Simulation summary

Formula & Space group & Case & Method & Remark & Result \\
\hline
gas-phase reaction MnF → Mn + F & - & - & a collision-limit estimate on r2SCAN-D4//PBE0-D3(BJ) & not checked against measurements & log10 of an upper bound on the high-pressure rate constant in s⁻¹ (200 °C) -40.7; log10 of an upper bound on the high-pressure rate constant in s⁻¹ (300 °C) -31.0; log10 of an upper bound on the high-pressure rate constant in s⁻¹ (400 °C) -24.2 \\
a 2-atom W cluster on bare RuO2(110) & - & lowest form found, including any reaction with the surface & GGA-PBEsol & it reacts with the surface, and a lower structure may well be missing; the slab's magnetism may be an artefact & shortest W-W distance within the cluster 2.84 Å; shortest distance to a surface O atom 1.81 Å; net Bader charge on the cluster 3.96 e; net Hirshfeld spin moment on the cluster 0.0 μB; adhesion energy against the free cluster frozen in this shape (positive if bound) 16.35 eV \\
bare Mo(110) substrate & - & ordered monolayer of the sulfonic acid C4H10O3S (R-SO3H → RSO3* + ½ H2, R = butyl), 3.58 molecules per square nanometre, with 1 in the computational cell & rev-vdW-DF2 & this kind of calculation missed its lab check & monolayer thickness (from the uncoated surface's top atom to the molecules', not counting H) 6.1 Å \\
the aqueous cleavage of the Si-F bond of Si(OH)3-F by NH3 & - & 3 further explicit waters, etchant at 1 mol/L, associative path & LC-ωPBE-D3(BJ)/SMD//B3LYP-D4 & this method missed its lab check & Gibbs energy of the reactant complex relative to the separated reactants (25 °C) 15.3 kJ/mol; Gibbs energy of the first transition state relative to the separated reactants (Si-N forms, 25 °C) 42.1 kJ/mol; Gibbs energy of the intermediate relative to the separated reactants (adduct, 25 °C) 17.6 kJ/mol; Gibbs energy of the second transition state relative to the separated reactants (Si-F breaks, 25 °C) 70.7 kJ/mol; Gibbs energy of the product complex relative to the separated reactants (25 °C) 62.3 kJ/mol \\
bare Ge(100), with buckled dimers (p(2×2)) & - & Cl atom (bonded to Ge of the surface) of reacted BCl3 (split into BCl2 (on Ge) and Cl (on Ge)), coverage 0.78 per nm² & r2SCAN ΔSCF on r2SCAN+rVV10 geometries & not checked against measurements; other products may be lower & core-level Cl 2p3/2 binding-energy shift (relative to Cl bonded to B in gaseous BCl3) -3.79 eV; initial-state part of the Cl 2p3/2 shift (relative to Cl bonded to B in gaseous BCl3) -1.23 eV; final-state (screening) part of the Cl 2p3/2 shift (relative to Cl bonded to B in gaseous BCl3) -2.56 eV \\
baddeleyite-type HfO2 & - & vacancy-mediated Nb diffusion on the Hf sublattice, path: the lowest for long-range travel along one line, charge -3 & r2SCAN meta-GGA & a rival form or path lies close; not checked against measurements & migration volume (positive if pressure raises the barrier) 5.5 Å³; slope of the migration barrier with tensile biaxial strain in the (001) plane -3 meV/%; slope of the migration barrier with tensile strain under uniaxial stress along [100] -77 meV/% \\
Pt2CdZn & P4/mmm & - & r2SCAN meta-GGA & not checked against measurements & squared Drude plasma energy (along a) 45.2 eV²; squared Drude plasma energy (along c) 64.0 eV² \\
electron-attachment-induced dissociation of gaseous SeS into Se⁻ and a neutral sulfur atom & - & - & r2SCAN-D4//ωB97X-D3(BJ) & not checked against measurements & thermochemical threshold energy at 0 K 2.09 eV \\
4H-SiC(0001), with one H on each top Si atom & - & reaction Si-H* + MoO2Cl2 → Si-Cl* + MoHO2Cl, 0.98 nm² cell & rev-vdW-DF2//r2SCAN+rVV10 & not checked against measurements; on the hexagonally stacked one of this polytype's two terraces & reaction energy (from the separated reactants to the adsorbed products) 0.18 eV; reaction energy (from the separated reactants to the separated products) 0.40 eV; desorption energy of the gaseous product 0.23 eV \\
hexagonal wurtzite AlN containing scandium on 41.7% of cation sites, arranged as whole columns along [0001] & - & no applied stress or strain, modeled with an Al28Sc20N48 cell & r2SCAN meta-GGA & - & static permittivity perpendicular to c (at fixed strain) 9.95; static permittivity along c (at fixed strain) 14.34 \\
quartz (SiO2) & P3221 & Re(Si) center & r2SCAN meta-GGA & - & distance from the Re atom to its nearest neighbour, O (charge +2) 1.78 Å; displacement of the Re atom from the lattice site (charge +2) 0.02 Å; distance from the Re atom to its nearest neighbour, O (charge +1) 1.85 Å; displacement of the Re atom from the lattice site (charge +1) 0.05 Å; distance from the Re atom to its nearest neighbour, O (charge 0) 1.87 Å; displacement of the Re atom from the lattice site (charge 0) 0.07 Å \\
vacancy-compensated Ca-doped Pca2₁ Hf0.5Zr0.5O2, Ca on 3.12% of cation sites and vacancies on 1.56% of O sites & - & -2% biaxial strain relative to the polar phase's (001) plane, lowest-energy orientation for this phase, one Zr16Hf15CaO63 SQS cell & r2SCAN meta-GGA & not checked against measurements & energy relative to the polar Pca21 film -23.7 meV per formula unit \\
Si & Fd-3m & intrinsic-type stacking fault on the (111) plane, compressed by 3% perpendicular to the plane, with the work term for that constant stress included & r2SCAN meta-GGA & - & expansion normal to the fault 0.056 Å \\
F occupying the oxygen site in a-InGaZnO4 & - & at an O site originally bonded to Ga at 1.92 Å, Zn at 2.00 Å, Ga at 2.11 Å, In at 2.25 Å & HISS & a learned potential made the glass; not checked against measurements; one site in one model & transition level below conduction band (+1/-1) -0.46 eV \\
carbon-bridged OSG (SiCOH) with bridging CH2:O = 1:3 (model Si32C16O48H32) & - & one NH3 molecule & r2SCAN+rVV10 & not checked against measurements; the glass is a bond-switching model & solution energy at the lowest site (from the free gas, negative if bound, median over 5 cells) -0.49 eV; solution energy at the lowest site with zero-point energy (from the free gas, negative if bound, median over 5 cells) -0.43 eV \\
Ag substituting for B in free-standing single-layer h-BN & - & - & r2SCAN+rVV10+SOC & such values missed their lab check & transition level above valence band (+1/0) -0.68 eV; transition level relative to the vacuum level (+1/0) -6.72 eV; transition level above valence band (0/-1) 2.80 eV; transition level relative to the vacuum level (0/-1) -3.24 eV; transition level above valence band (-1/-2) 5.34 eV; transition level relative to the vacuum level (-1/-2) -0.70 eV \\
gaseous Si(nPr) & - & name: propylsilicon & ωB97X-D3(BJ) & - & Si-C distance (center to ligand) 1.889 Å \\
NiPdP & P-62m & r2SCAN-optimized geometry & HSE06 hybrid DFT & - & product ρλ of resistivity and mean free path (constant mean free path, along a) 14.6 ×10⁻¹⁶ Ω m²; product ρλ of resistivity and mean free path (constant mean free path, along c) 14.1 ×10⁻¹⁶ Ω m²; product ρλ of resistivity and mean free path (constant mean free path, from the conductivity's mean over directions) 14.4 ×10⁻¹⁶ Ω m² \\
fluorinated wurtzite ZnO(10-10), with 11.9 F per nm² & - & ligand transfer F* + SiCl4 → Cl* + SiFCl3, which hands Cl to a top Zn atom (originally bonded to 4 F and 1 O), 1.34 nm² cell & RPBE//r2SCAN+rVV10 & not checked against measurements; the surface is metastable, as it has a lower form & adsorption energy before reaction (negative if bound) 0.41 eV; reaction energy (from the separated reactants to the separated products) -0.88 eV; reaction energy (from the separated reactants to the adsorbed products, before desorption) -0.49 eV; desorption energy of the gaseous product -0.39 eV \\
O-deficient site (V_O) with 2 H added, close to the a-Al2O3/a-InGaZnO4 interface & - & 1.5 Å from interface 1 on the amorphous InGaZnO4 side & HSE06 hybrid DFT & one site in one model; the passivant doesn't stay bonded at the defect & net spin moment (charge state +4) 0.00 μB \\
SiH2Cl2 adsorbed on bare rutile-phase SnO2(110) & - & coverage 0.78 × 10¹⁴ cm⁻², molecular state & r2SCAN+rVV10 & not checked against measurements; depends on the slab's thickness; at best metastable, as a reacted form is lower in r2SCAN+rVV10 & adsorption energy (negative if bound) -1.15 eV \\
the reaction Mo(NH3)* → Mo(NH2)* + H* on Mo/N-terminated β-Mo2N(001) & - & - & harmonic transition-state theory on r2SCAN+rVV10//rev-vdW-DF2 & the same calculation in rev-vdW-DF2 missed its lab check on barriers; the barrier may be too low, as DFT didn't follow the whole path & log10 of the forward rate constant in s⁻¹ (200 °C) 5.2; log10 of the forward rate constant in s⁻¹ (300 °C) 6.4; log10 of the forward rate constant in s⁻¹ (400 °C) 7.2; log10 of the backward rate constant in s⁻¹ (300 °C, per site at unit coverages) 0.6 \\
gas-phase dissociation Ru(CO)4(CNMe)⁺ → Ru(CO)4 + CNMe⁺ & - & CNMe: methyl isocyanide & ωB97M-V//ωB97X-D3(BJ) & not checked against measurements & dissociation energy at 0 K 6.36 eV \\
conversion of adsorbed Al(CH3)2 and adsorbed TaI5 into adsorbed Al(CH3)2I and adsorbed TaI4 on Al-terminated Al3Ta(110) & - & - & RPBE//rev-vdW-DF2 & a lower minimum lies just before the saddle; further bonds break past the saddle & activation barrier from the separately adsorbed reactants 0.06 eV \\
W in place of one Si atom 5.1 Å below the Si-terminated C49-TiSi2(021) surface & - & axes a < c < b & rev-vdW-DF2 & the real surface would probably be partly covered by its own adatoms & height of W above the clean surface's top atoms -5.00 Å; displacement of W from the lattice site 0.09 Å; distance from W to the nearest Si 2.56 Å; distance from W to the nearest Ti 2.68 Å; Bader charge of W -0.17 e; largest displacement of a host atom 0.29 Å \\
hydroxylated monoclinic ZrO2(-111), with 2.3 terminal OH, 2.3 bridging OH and 2.3 H2O per nm² & - & reaction O-H* + GaMe3 → O-GaMe2* + CH4 (first ligand exchange), 1.33 nm² supercell & HSE06-D3(BJ)//r2SCAN+rVV10 & r2SCAN+rVV10 missed its lab check on barriers; other bonds change too & activation barrier (from the adsorbed state) 0.76 eV; overall barrier (largest rise from any state to a later one, desorption included) 0.76 eV \\
clean NiAl(110) surface & - & O atom (bonded to 2 H, and to Al of the surface) of intact adsorbed H2O, θ = 1.08 nm⁻² & r2SCAN ΔSCF on r2SCAN+rVV10 geometries & its lab check passed, but had no case like this & core-level O 1s binding energy (from the Fermi level, calibrated to one measured line) 534.22 eV \\
CH3C(CH2)OH* on Al-terminated RuAl(100) & - & - & rev-vdW-DF2 & this method missed its lab check & adsorption energy (negative if bound) -1.35 eV; formation energy (against CH4(g), H2O(g) and H2(g)) 1.99 eV \\
HfN & Fm-3m & Li interstitial migration & PBEsol on r2SCAN geometries & not checked against measurements & migration barrier (in all three dimensions) 1.59 eV; solution energy at the highest saddle (against bulk Li) 6.18 eV \\
β-phase Si3N4(0001) with mixed surface termination, 6.0 NH2 plus 6.0 NH per nm² & - & etch step (*N)2(*NH)Si(NH2) + HI(g) → (*N)2(*NH)SiI + NH3(g) (HI replacing NH2), 1.50 nm² supercell & r2SCAN+rVV10 & the saddle covers only a later part of the step; the saddle may be that of another motion & Si-I distance at the transition state (a bond that the reaction forms) 3.60 Å; N-H distance at the transition state (a bond that the reaction forms) 1.01 Å; I-H distance at the transition state (a bond that the reaction breaks) 2.82 Å; Si-N distance at the transition state (a bond that the reaction breaks) 3.06 Å; lower bound on the transition state's imaginary frequency 117 cm-1 \\
cadmoselite (CdSe) & - & Ti(i) center & r2SCAN+rVV10 with HSE06 band edges & a lower state may be missing; an unsure finite-size correction & zero phonon line (electron capture at charge +3) 1.27 eV; relaxation energy (electron capture at charge +3) 0.42 eV; mean phonon energy (electron capture at charge +3) 20 meV; lower bound on the Huang Rhys factor (electron capture at charge +3) 20.5; classical barrier to nonradiative capture (electron capture at charge +3) 0.43 eV; emission width at 300 K (electron capture at charge +3) 0.36 eV \\
wz-AlN:Mg,Si with 16.7% Mg and 16.7% Si as percentages of all cation sites & - & (0001) film, -1% epitaxial strain, one Al32Mg8Si8N48 SQS supercell, single-domain state & r2SCAN meta-GGA & not checked against measurements & elastic constant C11 392 GPa; elastic constant C12 145 GPa; elastic constant C13 104 GPa; elastic constant C33 373 GPa; elastic constant C44 110 GPa \\